DFT results

formula; symmetry; theory; remark; E_mix (ref. GeI2 and GeBr2, both P-3m1) [meV per atom]
ordered GeI0.75Br1.25; Cm; SCAN0; doubtful: it includes the strain energy of another functional's geometry; -1.702
ordered GeI1.25Br0.75; Cm; SCAN0; doubtful: it includes the strain energy of another functional's geometry; 3.460